Calculated properties

OH-terminated amorphous SiO2 (4.1 OH nm⁻²), reaction C6H4N3* + H2O → benzotriazole + OH* at a full inhibitor layer of benzotriazole (bound by benzotriazole + OH* → C6H4N3* + H2O; 2.1 per nm²), 1.45 nm² periodic slab model by HSE06-D3(BJ)//r2SCAN+rVV10 (remark: r2SCAN+rVV10 missed its lab check on layers' densities and losses; a higher saddle may lie on the way; one patch of a glass that a learned potential made; the slab has a lower form) → energy barrier with respect to the adsorbed state 0.70 eV, transition-state level, with the zero of energy at the separated reactants 0.07 eV